DFT results

1. NiAs-type CoSb [P63/mmc]: DFT (PBEsol) a 3.822 Å, c-axis length 5.123 Å, calculated density 9.259 g/cm³, average distance from each atom to its closest neighbor 2.551 Å [measured: a = 3.91 Å (hexagonal, X-ray diffraction), density 8.8 g/cm³]
2. BeZn3Hg2S5Se [Cm]: PET-MAD-S 1.6 (machine-learned potential) formation energy -0.72 eV atom⁻¹
3. VCu2Pd [I4/mmm]: SevenNet-0 (machine-learned potential) isotropic shear modulus μ (Hill approximation) 36.21 GPa, E_VRH 99.81 GPa, maximum zone-centre vibrational frequency of the computational cell 270.8 cm-1, ΔE_mix vs. P4/mmm VCu3 and P4/mmm VPd3 -52.22 meV atom⁻¹, ν_VRH 0.378, longitudinal sound velocity vl (polycrystalline) 4.502 km/s
4. InAl3Ga3P4Sb3 [Cm]: DFT (PBEsol) formation energy -0.25 eV atom⁻¹
5. Al2GaN2As [P3m1]: SCAN atomic volume 13.7 A^3/atom
6. K2SeI4 [I4/mmm]: DFT (PBEsol) CBM effective mass 0.42 m_0
7. Ta2VSiC4 [P3m1], in the unit cell of Ta2NbSiC4: OFR2 calculated VBM–CBM gap 0.00 eV
8. Ag3TaSe4 [P-43m]: optB88-vdW calculated smallest valence-to-conduction band gap at the same k-point 2.017 eV
9. TaNb2Rh3 [P4/mmm]: PBEsol+DMFT largest lasting magnetic moment of any d shell in the paramagnetic regime 0.092 μ_B, max. instantaneous d moment 1.727 μ_B, quasiparticle mass renormalisation 1.092
10. β-cristobalite silicon dioxide [I-42d], shear strain of +1.2% between the [110] and [001] directions: HSE06+BSE binding energy of the lowest zero-momentum exciton 1.343 eV, index of refraction n at a wavelength of 589 nm accounting for electron-hole attraction 1.545 [measured: unstrained SiO2 (phase not stated): refractive index 1.55 (average index); unstrained SiO2 (α-quartz, P3121): exciton binding energy 0.6 eV (single crystal, approximate, absorption edge minus first exciton peak)]
11. BSe [R-3m]: rev-vdW-DF2 atomic volume 16.4 A^3/atom
12. In4NP2As [R3m], under 8 GPa: r2SCAN meta-GGA ΔV/V0 -8.705 %
13. SrCaMgAs2 [Cmc21]: PET-OMat-S+D3(BJ) (machine-learned potential) isotropic shear modulus μ (Hill approximation) 31.24 GPa, E_VRH 76.18 GPa, maximum zone-centre vibrational frequency of the computational cell 302.5 cm-1, ν_VRH 0.219, longitudinal sound velocity vl (polycrystalline) 4.715 km/s, polycrystalline transverse sound velocity 2.827 km/s
14. Hf4C2AsSe [P-6m2]: PET-MAD-S 1.6 (machine-learned potential) bulk modulus 159 GPa
15. ilmenite-type cadmium metastannate: HSE06 hybrid DFT calculated VBM–CBM gap 2.84 eV [measured: band gap 3.07 eV (ilmenite)]
16. NbSnS2Se2 [P-6m2], under 1.5 GPa: HSE06+D3(BJ) atomic volume 20.0 A^3/atom
17. WCu4 [C2/m]: DFT (PBEsol) atomic volume 12.6 A^3/atom
18. RbCsCaH4 [I4mm]: r2SCAN meta-GGA calculated density 2.785 g/cm³, average distance from each atom to its closest neighbor 2.505 Å, a 4.539 Å, c-axis length 15.20 Å, average of the 9 shortest interatomic distances from the Cs site 3.208 Å
19. Cu3Au-type PtNi3: PBEsol+SOC magnetic moment per atom 0.56 μB/atom [measured: saturation moment per atom 0.415 μB (Cu3Au type, 0 K, ordered state)]
20. CaZrPbO5 [P-1], +1.2% uniaxial deformation along [100]: PET-OMAD-S (machine-learned potential) E_strain 0.861 meV atom⁻¹, σ_uniaxial (tensile > 0) 1.616 GPa
21. BiScO3 (bismuth scandate) [R-3]: DFT-LDA formation energy -2.69 eV atom⁻¹
22. AgIr7 [P4/mmm], (110) plane strained biaxially by -1%: DFT (PBEsol) lowest Γ-point phonon frequency excluding acoustic modes (imaginary reported as negative) 53.24 cm-1
23. Zr4PdAu [P4/mmm]: r2SCAN meta-GGA formation energy -0.48 eV atom⁻¹
24. Sc2RuZn2 [I4/mmm]: PET-OMat-S (machine-learned potential) (remark: without LO-TO splitting) ω_max(Γ) 311 cm-1